Q: What does optB88-vdW//rev-vdW-DF2 give for the reaction 1/2 [RuF5]2(g) + 5 Al(CH3)3(g) → Ru(s) + 5 Al(CH3)2F(g) + 5 CH3(g) (remark: this method missed its lab check, putting depositions too far uphill)?
A: The electronic reaction energy is -1.79 eV, the reaction free energy with each gas at 1 bar (200 °C) is -5.41 eV, the reaction free energy with each gas at 1 bar (300 °C) is -6.08 eV and the reaction free energy with each gas at 1 bar (400 °C) is -6.73 eV.